{"formula": "CuAl2-type dichromium boride", "xc": "DFT-r2SCAN", "magnetic moment [Bohr magnetons per atom]": 0.00}
{"formula": "LiMgSbO4", "sg": "I-4, tetragonal", "xc": "r2SCAN0", "magnetic moment [Bohr magnetons per atom]": 0.00}
{"formula": "Cu15Al16Si4O40", "sg": "Cm", "xc": "r2SCAN+U+rVV10", "remark": "the magnetic order is undecided", "magnetic moment [Bohr magnetons per atom]": 0.01}
{"formula": "LiNbCu2", "sg": "I-4, tetragonal", "xc": "DFT-r2SCAN", "magnetic moment [Bohr magnetons per atom]": 0.00}
{"formula": "Sc2WC2Br", "sg": "P63/mmc, hexagonal", "xc": "DFT-r2SCAN", "magnetic moment [Bohr magnetons per atom]": 0.00}
{"formula": "Pt2NiGa", "sg": "Pmmn, orthorhombic", "xc": "DFT-r2SCAN", "magnetic moment [Bohr magnetons per atom]": 0.00}
{"formula": "Ta5W5Au4", "sg": "Cmmm, orthorhombic", "xc": "DFT-r2SCAN", "magnetic moment [Bohr magnetons per atom]": 0.00}
{"formula": "SrLa7GaAl7O24", "sg": "R3, rhombohedral", "xc": "DFT-r2SCAN", "magnetic moment [Bohr magnetons per atom]": 0.00}
{"formula": "Cs2SnWN4", "sg": "I-4, tetragonal", "xc": "r2SCAN+rVV10", "magnetic moment [Bohr magnetons per atom]": 0.00}
{"formula": "GeV2O6", "sg": "P42/mnm", "xc": "r2SCAN+U", "magnetic moment [Bohr magnetons per atom]": 0.00}
{"formula": "Ba9Sr2Si4O19", "sg": "I4mm, tetragonal", "xc": "DFT-r2SCAN", "magnetic moment [Bohr magnetons per atom]": 0.00}
{"formula": "CrB-type scandium monosilicide", "xc": "DFT-r2SCAN", "magnetic moment [Bohr magnetons per atom]": 0.00}
{"formula": "LiAl2TaW2N6", "sg": "Cmcm", "xc": "DFT-r2SCAN", "magnetic moment [Bohr magnetons per atom]": 0.00}
{"formula": "Ca5Si2N6", "sg": "C2/m, monoclinic", "xc": "DFT-r2SCAN", "magnetic moment [Bohr magnetons per atom]": 0.00}
{"formula": "La2O3 (lanthanum sesquioxide)", "sg": "Pnma, orthorhombic", "xc": "DFT-r2SCAN", "magnetic moment [Bohr magnetons per atom]": 0.00}
{"formula": "KNaBa4C12H7", "sg": "P3m1, trigonal", "xc": "DFT-r2SCAN", "magnetic moment [Bohr magnetons per atom]": 0.00}